ILi2NiO6 (R3, no. 146), substitutional Cu impurity at the Ni site (CuNi), 1 in 4
functional: HSE06
density of states within about 0.4 eV of the Fermi level: 0.002 states/eV per atom
net spin moment of the cell: 5 μB
largest spin moment on one atom: 1.108 μB

Mo2Ru5W (Fmm2, no. 42), neutral antisite Ru on the W sublattice (RuW), 32-atom cell
functional: HSE06
density of states within about 0.4 eV of the Fermi level: 0.648 states/eV per atom